Calculated properties

Task: estimate the PBEsol on r2SCAN geometries result for an excess Zn atom in non-crystalline Al3O3N (Fermi level at mid-gap) (remark: not checked against measurements; a learned potential made the glass).
Answer: preferred charge state 2 e

Q: What does PBEsol on r2SCAN geometries give for an excess Li atom in non-crystalline Zr2Al2O7 (Fermi level at mid-gap) (remark: not checked against measurements; a learned potential made the glass)?
A: The preferred charge state is 1 e.

Q: What does r2SCAN+rVV10 on r2SCAN geometries give for an extra Mo atom in silicon-rich hydrogenated amorphous silicon nitride (SiN:H) with 13% H (Fermi level at mid-gap) (remark: not checked against measurements; the glass is a bond-switching model; no lower charge was tried)?
A: The preferred charge state is 0.00 e.

Q: What does r2SCAN+rVV10 on r2SCAN geometries give for an extra Al atom in amorphous LaAlO3 (Fermi level at mid-gap) (remark: not checked against measurements; a learned potential made the glass)?
A: The preferred charge state is 3 e.

Task: estimate the r²SCAN result for an excess Ru atom in non-crystalline Y2Si2O7 (Fermi level at mid-gap) (remark: not checked against measurements; a learned potential made the glass).
Answer: preferred charge state 2 e

Q: What does PBEsol on r2SCAN geometries give for an excess Li atom in non-crystalline Y2Si2O7 (Fermi level at mid-gap) (remark: not checked against measurements; a learned potential made the glass)?
A: The preferred charge state is 1 e.

Task: estimate the DD-PBE0 on r2SCAN geometries result for an extra Zn atom in hydrogenated amorphous silicon carbonitride (SiCN:H) with 21% H (Fermi level at mid-gap) (remark: not checked against measurements; the glass is a bond-switching model; no lower charge was tried; the guest binds to a flaw of the glass in some cells).
Answer: preferred charge state 0.00 e

Q: What does PBEsol on r2SCAN geometries give for an excess Mg atom in non-crystalline Si3N4 (Fermi level at mid-gap) (remark: not checked against measurements; a learned potential made the glass; no lower charge was tried; the guest binds to a flaw of the glass in some cells)?
A: The preferred charge state is 0.00 e.

Task: estimate the HSE06 on r2SCAN geometries result for Ga on Si's site at the 30° Shockley partial in Si [Fd-3m] (Burgers vector 1/6⟨112⟩, line along ⟨110⟩, glide plane (111), core structure: glide set, with its core atoms paired along the line, one defect per 15.4 Å of line) (remark: not checked against measurements).
Answer: lowest-formation-energy charge state in the dislocation core, E_F at midgap -1 e, thermodynamically stable defect charge state in bulk, midgap Fermi level -1 e and (0/-1) transition level above the bulk valence band maximum for the defect at the dislocation core 0.22 eV

Q: What does PBEsol on r2SCAN geometries give for an extra K atom in OSG (SiCOH) in which one quarter of the bridges are CH2 (Fermi level at mid-gap) (remark: not checked against measurements; the glass is a bond-switching model)?
A: The preferred charge state is 1 e.

Q: What does DD-PBE0 on r2SCAN geometries give for an excess Co atom in non-crystalline Si2N2O (Fermi level at mid-gap) (remark: not checked against measurements; a learned potential made the glass; the guest binds to a flaw of the glass in some cells)?
A: The preferred charge state is 1 e.

Task: estimate the DD-PBE0 on r2SCAN geometries result for an excess Rb atom in non-crystalline Al2O3 (Fermi level at mid-gap) (remark: not checked against measurements; a learned potential made the glass).
Answer: preferred charge state 1 e